Calculated properties

Formula & Space group & Functional & Elastic Debye temperature [K] \\
\hline
orthorhombic In₄GaP₄As & Imm2 & GFN1-xTB (tight binding) & 260.3 \\
triclinic Ba₂TeSe₂S & P1 & MACE-MPA-0 (machine-learned potential) & 136.6 \\
Cu2CrGaO4 & C2/m & PBEsol & 472.9 \\
tetragonal AgInGeTe₄ & I-4 & PBEsol & 150.1 \\
hexagonal KAgTe & P6₃/mmc & PBEsol & 189.6 \\
monoclinic KLu₂NbO₆ & C2/m & PBEsol & 354.1 \\
monoclinic SnSi₅ & C2/m & GFN1-xTB (tight binding) & 405.7 \\
tetragonal IrRh₂Zn & I4/mmm & PBEsol & 402.9 \\